compound & symmetry & method & remark & energy of mixing from In2S3 and In2Te3 in the Imm2 structure [meV/atom] \\
\hline
In4Te3S3 & P1 & DFT (PBE) & doubtful: it includes the strain energy of another functional's geometry & 14.29 \\